Calculations on TmHO (No. 62) with r2SCAN yield an E_ST (hole) of 0.27 eV and a single-particle level of the hole polaron measured from the VBM of 2.21 eV.
Calculations on H_i in ordered In0.25Al0.75Sb (No. 215) with the study of a defect (r²SCAN, against HSE06's band edges) yield a defect formation enthalpy at mid-gap E_F under the growth conditions most favourable to the defect of 1.79 eV.